Simulation summary

Crystal  System  Method  Remark  Core-level In 3d5/2 binding-energy shift (relative to the substrate's own line) [eV]
hydroxylated bixbyite In2O3(111), with 3.4 bridging OH per nm²  surface In atom (bonded to 5 O, and to O of the adsorbate; 1.3 Å below the adsorbate-free surface's top heavy atom) beside reacted acetylacetone (enol) (split into C5H7O2 (on In) and H (on O)), coverage 0.56 per nm²  HSE06 ΔSCF on r2SCAN+rVV10 geometries  other products may be lower  0.51